4H-SiC(0001), with one OH on each top Si atom, ordered monolayer of the aminosilane C16H37NSi (O-H* + R-SiMe2(NMe2) → O-SiMe2R* + HNMe2, R = dodecyl)
functional: r2SCAN+rVV10 on rev-vdW-DF2 geometries
remark: not checked against measurements; on the hexagonally stacked one of this polytype's two terraces; a small difference, which magnifies errors; at one density or more, the reference surface relaxed to a lower form
incremental reaction energy per added molecule (2.44 → 3.05 nm⁻², negative if exothermic): -0.7 eV

amorphous In-Ga-Zn oxide (In:Ga:Zn = 1:4:1), O atom (bonded to 3 Ga at 1.84 to 1.98 Å), defect-free, quenched sample 3
functional: r²SCAN
remark: such values missed their lab check; a learned potential made the glass
¹⁷O NMR quadrupolar coupling parameter C_Q: 5.23 MHz
quadrupole asymmetry parameter η: 0.61

amorphous In-Ga-Zn oxide (In:Ga:Zn = 1:3:6), Zn atom (bonded to 4 O; 3.99 Å from the defect) at interstitial H (charge +1; as a hydroxyl; nearest metals Ga at 2.4 Å, Ga at 2.5 Å, Zn at 2.6 Å, Zn at 2.7 Å and Ga at 2.9 Å)
functional: r²SCAN
remark: not checked against measurements; a learned potential made the glass; without the cell's charged background, about 0.2 eV higher per unit of positive charge; with the core hole its sign may differ
initial-state ΔBE(Zn 1s) vs. the Zn mean in the defect-free film: 0.12 eV
initial-state chemical shift of the Zn 1s XPS binding energy from the same atom's defect-free value: 0.17 eV

ZrHfO4 (space group Cmmm), Rh-on-Hf substitution
functional: HSE06
remark: less sure for a partly filled d or f shell; the host's gap may be too narrow
ε(−2/−3) − E_v: 4.36 eV
E_c − ε(−2/−3): 1.00 eV

amorphous In-Ga-Zn-O (In:Ga:Zn = 3:2:1), O atom (bonded to 2 Ga and 1 Zn; 3.57 Å from the defect) at an O vacancy (charge 0; the missing O was bonded to 1 In, 2 Ga and 1 Zn; nearest metals Ga at 1.8 Å, In at 1.8 Å, Zn at 2.5 Å, Ga at 2.5 Å and Ga at 3.5 Å)
functional: r²SCAN
remark: not checked against measurements; a learned potential made the glass; with the core hole its sign may differ
initial-state ΔBE(O 1s) vs. the O mean in the defect-free film: 0.58 eV
initial-state chemical shift of the O 1s XPS binding energy from the same atom's defect-free value: 0.11 eV

amorphous In-Ga-Zn-O (In:Ga:Zn = 1:3:2), O atom (bonded to 3 Ga; 3.86 Å from the defect) at interstitial H (charge -1; as H on metal; nearest metals Zn at 1.6 Å, Ga at 1.9 Å, Ga at 2.7 Å, Zn at 2.7 Å and Zn at 3.6 Å)
functional: HSE06 on r2SCAN geometries
remark: such values missed their lab check; a learned potential made the glass; usually not the lowest form at this charge
¹⁷O NMR quadrupolar coupling parameter C_Q: 5.64 MHz

reaction Al(CH3CH(CH2)CH3)2* + Ni(tmeda)Cl2* → Al(CH3CH(CH2)CH3)2Cl* + Ni(tmeda)Cl* on Al-terminated Ni2Al3(10-11), tmeda: tetramethylethylenediamine
functional: optB88-vdW//rev-vdW-DF2
remark: the same calculation in rev-vdW-DF2 missed its lab check; only an estimate, as no saddle converged
activation energy relative to the separately adsorbed reactants: 1.00 eV

wurtzite-phase Zn0.67Mg0.33O(0001) layer between two copper (111) contacts held at the same potential, 8-cation-plane film with zigzag chains of the minority cation, fcc Cu strained to the film lattice, abrupt single-domain model, at the interface P points to
functional: r2SCAN+rVV10
remark: not checked against measurements
distance between the film's outermost cation plane and the first electrode plane: 2.36 angstrom
rumpling of the electrode's first atomic plane: 0.29 angstrom
Bader charge per unit area of the electrode half nearer the interface: -2.14 e/nm²
mean Bader charge on the outermost oxygen atoms of the film: -1.40 e
signed distance from the film's outermost cation plane to its outermost oxygen atom (outward positive): -0.64 angstrom

SiH3SiH2SiH2 adsorbed on the Si-terminated Mo3Si(110) surface precovered with 8.9 Si atoms/nm², periodic surface cell of 1.35 square nanometres
functional: RPBE//rev-vdW-DF2
remark: the same calculation in rev-vdW-DF2 missed its lab check on clean surfaces; an adsorbate has partly split
change in E_ads with respect to the pristine surface (positive = less strongly bound): 1.09 eV

the reaction MoO2(acac)2* → MoO2(CH3C(O)CHC(CH2)O)(acac)* + H* on Mo(321), acac: acetylacetonate
functional: harmonic transition-state theory on r2SCAN+rVV10//rev-vdW-DF2
remark: the same calculation in rev-vdW-DF2 missed its lab check on barriers; the barrier may be far too high, as the path may not begin at the reactant's lowest pose
log10 k_fwd (s⁻¹) at 200 °C: 8.6
log10 k_fwd (s⁻¹) at 300 °C: 9.4
log10 k_fwd (s⁻¹) at 400 °C: 9.9

hexagonal Co (space group P6_3/mmc), [0001] step on the (10-10) surface, monolayer-high step on the unreconstructed (2-1-10) vicinal surface, 3.7 Å wide terraces with closely spaced top two planes, PBEsol minimum-energy edge termination with 7-fold coordinated Co as its least coordinated atom
functional: GGA-PBEsol
remark: the same calculation in r2SCAN+rVV10 missed its lab check
energy to form one repeat length of step edge: 644 meV
formation energy per unit length of step edge: 162.5 meV/Å

amorphous ternary oxide containing indium and zinc in a mole ratio of 5 to 1, In atom (bonded to 6 O; 3.27 Å from the defect) at an O vacancy (charge +2; the missing O was bonded to 4 In; nearest metals In at 2.0 Å, In at 2.5 Å, In at 2.9 Å, In at 3.0 Å and Zn at 3.2 Å)
functional: LAK on r2SCAN geometries
remark: such values missed their lab check, which had only other elements; a learned potential made the glass; includes a lasting rearrangement of the glass
C_Q(¹¹⁵In): 175 MHz

monoclinic ZrO2, pair made of a C-on-O substitution and a La-on-Zr substitution, charge -1, at a 4-fold site of O, C1 symmetry, local vibrational mode: the only one, an asymmetric Zr-C-Zr stretch
functional: HSE06 at r2SCAN's lattice
remark: its lab check passed, but had no case like this
vibrational frequency in the harmonic approximation: 872 cm^-1

SiCl4 adsorbed on the PF3-precovered (2.6 nm⁻²), Ni/Si-terminated NiSi(111) surface, periodic surface cell of 1.16 square nanometres
functional: rev-vdW-DF2
sum of net atomic Bader charges over the adsorbate: 0.01 e
work-function difference between the surface with and without the adsorbate: -0.13 eV
wavenumber of the stiffest harmonic adsorbate mode: 594 cm^-1

hydroxylated wurtzite ZnO(0001) surface with 5.6 OH per nm² in bridge sites, C atom (in C8H21N2Sn; bonded to 3 H and C; one of 3 alike) of the adsorbed product of the step O-H* + Sn(tBu)(NMe2)3 → O-Sn(tBu)(NMe2)2* + HNMe2, coverage = 0.92/nm2
functional: r2SCAN ΔSCF on r2SCAN+rVV10 geometries
remark: not checked against measurements; the slab has an unscreened polarization field; the product may have lower forms
core-level C 1s binding-energy shift (relative to C bonded to 3 H and C in gaseous Sn(tBu)(NMe2)3): -1.96 eV
initial-state part of the C 1s shift (relative to C bonded to 3 H and C in gaseous Sn(tBu)(NMe2)3): -1.08 eV
final-state (screening) part of the C 1s shift (relative to C bonded to 3 H and C in gaseous Sn(tBu)(NMe2)3): -0.88 eV

the gas-phase dissociative electron attachment e⁻ + Cu(acac)(NMe3) → Cu(NMe3)⁻ (as loosely held pieces) + acac, acac: acetylacetonato
functional: B2GP-PLYP-D3(BJ)//ωB97X-D3(BJ)
remark: not checked against measurements
thermochemical onset at 0 K: 3.70 eV